Simulation summary

formula	system	theory	remark	result
4H-silicon carbide	P-N pair (P_Si–N_i), 4H polytype, charge +1, spin 1/2, on the quasi-cubic site of Si, about C1 symmetry, nucleus: C with 1 P at 1.79 Å and 3 Si at 1.88 to 1.95 Å, 2.7 Å from the atom with the most spin	r2SCAN on HSE06 geometries	in a test radical the isotropic part was over 25% off the all-electron value	isotropic HFCC for ¹³C 21.4 MHz; ¹³C anisotropic hyperfine parameter b (A∥ = a + 2b) 3.46 MHz
cubic diamond (carbon)	substitutional F (FC), charge +2, spin 1/2, about C3v symmetry, nucleus: C with 4 C at 1.47 to 1.57 Å, 1.47 Å from the atom with the most spin, mean of 3 alike	DD-PBE0 on HSE06 geometries	-	isotropic HFCC for ¹³C -9.65 MHz; ¹³C anisotropic hyperfine parameter b (A∥ = a + 2b) 1.14 MHz; net spin within the atom's Voronoi cell 0.000 electrons